DFT (PBEsol) run on AlO(OH) (R3m) finished: piezoelectric coefficient e33 along the direction of its maximum = 5.36 C/m², maximum longitudinal piezoelectric coefficient d33 = 18.8 pC/N, maximum longitudinal piezoelectric voltage coefficient = 80.5 mV m/N, maximum shear piezoelectric coefficient = 13.2 pC/N, dh = 21.6 pC/N, max. k_t² = 44.0 %